formula; symmetry; system; theory; remark; result; experimental value
3C-SiC; F-43m; +1% biaxial strain in the (111) plane; GGA-PBEsol; -; theoretical smallest direct gap 4.349 eV; unstrained SiC (3C, F-43m): smallest direct gap 5.8 eV (X5v-X1c critical point transition, assigned with band calculation, reflectivity)
Y2AsTe2S; P-3m1, trigonal; -; SevenNet-0 (machine-learned potential); doubtful: it relaxed to a cell whose proportions differ from the given one's by over 8%; lowest optical phonon at the zone centre (negative if imaginary) 34.23 cm⁻¹; -
TiHf2O6; C222, orthorhombic; applied [100]–[010] shear of +2.4%; GGA-PBEsol; -; "energy relative to the unstrained cell 0.678 meV/atom; shear stress 0.401 GPa"; -
MoSeTe; P-6m2; +2% biaxial strain in the (0001) plane, other dimensions held; LDA; -; "energy relative to the unstrained cell 10.97 meV/atom; mean in-plane stress, positive in tension 3.785 GPa"; -
NiZnTi2O6; R3, rhombohedral; -; PW91; -; largest spin moment on one atom 1.512 μB; -
Au3In4Sn2; P-3m1, trigonal; uniaxial [0001] strain of +1.5%; PET-OMat-S (machine-learned potential); -; "energy relative to the unstrained cell 0.633 meV/atom; uniaxial stress, positive in tension 0.546 GPa"; -
Ga6P2AsSb3; Pm; -; PET-MAD-S 1.6 (machine-learned potential); -; "shear modulus (Hill average) 36.47 GPa; Young's modulus (Hill average) 90.70 GPa; Poisson's ratio (Hill average) 0.243; Vickers hardness (empirical estimate) 5.507 GPa; longitudinal speed of sound in a polycrystal 4.579 km/s; transverse speed of sound in a polycrystal 2.666 km/s"; -
Pt5PdGe2Si; Amm2, orthorhombic; (001) in-plane biaxial strain of +2.4%; rev-vdW-DF2; -; volume 15.6 Å³ per atom; -
Mg3Ga2O5Cl2; I4/mmm; -; r²SCAN+D3(BJ); -; mean electron mass 0.47 electron masses; -
WMoO6; P4mm; -; PET-MAD-S 1.6 (machine-learned potential); -; volume 14.1 Å³ per atom; -
InGa2As3; Pm; Pm order with 44% unlike pairs; PBE0; doubtful: it includes the strain energy of another functional's geometry; energy relative to the Pm order with 50% unlike pairs -1.892 meV/atom; -
SrCaCu2Se4; P4/mmm; -2.25% biaxial strain in the (100) plane; GGA-PBE; -; "density of states within about 0.2 eV of the Fermi level 0.326 states/eV per atom; energy relative to the unstrained cell 6.189 meV/atom; mean in-plane stress, positive in tension -1.827 GPa"; -